Simulation summary

* SrAg2AlSe4 [I222]: PET-OMat-S (machine-learned potential) E_form -0.83 eV atom⁻¹
* WTiMo2S8 [Imm2]: LDA (remark: doubtful: it includes the strain energy of another functional's geometry) E_form -1.20 eV atom⁻¹
* Rh7Ni5 [Pmm2]: N12 (remark: doubtful: it includes the strain energy of another functional's geometry) E_form 0.05 eV atom⁻¹
* Sc6Sn2C [P-3m1]: SevenNet-0 (machine-learned potential) E_form -0.67 eV atom⁻¹
* ZnHfO3 [R3c]: r²SCAN E_form -2.96 eV atom⁻¹
* HfTaGaC [P-3m1]: PET-MAD-S 1.6 (machine-learned potential) E_form -0.73 eV atom⁻¹
* Pb3ZnHg2Te6 [Cmmm]: PBEsol E_form -0.19 eV atom⁻¹
* NiCu2 [P-3m1]: LDA (remark: doubtful: it includes the strain energy of another functional's geometry) E_form 0.01 eV atom⁻¹
* V2ZrCo3 [P4/mmm]: r²SCAN (remark: doubtful) E_form -0.17 eV atom⁻¹
* SrCaTi4O8 [Amm2]: PBEsol E_form -3.03 eV atom⁻¹
* ZrPd2Sb [P63/mmc]: PBEsol E_form -0.73 eV atom⁻¹
* CaPdP [P6_3/mmc]: MACE-MPA-0 (machine-learned potential) E_form -1.02 eV atom⁻¹
* ZrGeO4 [Cmmm]: LDA E_form -2.82 eV atom⁻¹
* hexagonal MnNiSi: MACE-MPA-0 (machine-learned potential) E_form -0.46 eV atom⁻¹
* Mn2Fe3Pt3 [R-3m]: PET-OMat-S (machine-learned potential) (remark: not the ground state) E_form -0.05 eV atom⁻¹
* La4PdPtAl2 [Pmm2]: PBEsol E_form -0.61 eV atom⁻¹